Calculated properties

La<sub>7</sub>In (space group Fm-3m, No. 225) was studied in MS0, where its density of states N(E) averaged over approximately E<sub>F</sub> ± 0.2 eV equals 1.250 states/eV per atom.
Ca<sub>2</sub>Rh<sub>3</sub>Ni (space group R-3m, No. 166) (+1% [1-100] uniaxial strain) was studied in PET-OMat-S (machine-learned potential), where its mean atomic volume equals 17.4 Å³/atom.
CaGe<sub>3</sub>S<sub>4</sub> (space group Pm, No. 6) (-1.2% (010) biaxial strain) was studied in BEEF-vdW, where its total energy per atom referenced to zero strain equals 1.588 meV/atom and its avg. in-plane stress (+ = tension) equals -0.812 GPa.
Pt<sub>5</sub>InP (space group P4/mmm, No. 123) was studied in MACE-MPA-0 (machine-learned potential), where its mean atomic volume equals 16.1 Å³/atom.
HgZn<sub>2</sub>S<sub>2</sub>Se (space group Imm2, No. 44) was studied in r2SCAN meta-GGA, where its ρ equals 5.817 g cm⁻³, its nearest-neighbor distance averaged over all atoms equals 2.402 Å, its a equals 3.953 Å, its unit cell dimension b equals 3.987 Å, its unit-cell parameter c equals 17.18 Å and its Hg-site bond length averaged over the 4 nearest neighbours equals 2.599 Å.
ZrRuSi (space group Pnma) was studied in DFT-LDA (remark: doubtful: it includes the strain energy of another functional's geometry), where its formation energy from the elements equals -0.95 eV atom⁻¹.
HfNbSnC (space group P-3m1, No. 164) was studied in rVV10, where its density of states N(E) averaged over approximately E<sub>F</sub> ± 0.2 eV equals 0.387 states/eV per atom.
Within SevenNet-l3i5 (machine-learned potential), Cd<sub>2</sub>Ga<sub>2</sub>O<sub>5</sub> (space group R3m, No. 160) is found to have a bulk modulus K of 135 GPa.
Li<sub>2</sub>CuAsS<sub>4</sub> (space group I-42m, No. 121) was studied in r2SCAN meta-GGA, where its hole conductivity effective mass (directional harmonic mean) equals 1.197 m0.
Within WC, Mg<sub>2</sub>Cd<sub>2</sub>STe<sub>3</sub> (space group Cm, No. 8) (under an applied pressure of 1.5 GPa) is found to have a calculated VBM–CBM gap of 1.40 eV.
rhombohedral ScCuO<sub>2</sub> was studied in PET-OMAD-S (machine-learned potential) (remark: without LO-TO splitting), where its highest Γ-point phonon frequency equals 686 cm⁻¹.
LuC<sub>3</sub>O<sub>6</sub>H<sub>3</sub> (space group R3m, No. 160) was studied in r2SCAN meta-GGA, where its mean atomic volume equals 9.1 Å³/atom.